RPBE//rev-vdW-DF2 gives adsorbed COOH on Ru(10-11) (remark: the same calculation in rev-vdW-DF2 missed its lab check) a formation energy w.r.t. H2O(g) + CH4(g) + H2(g) of 1.81 eV.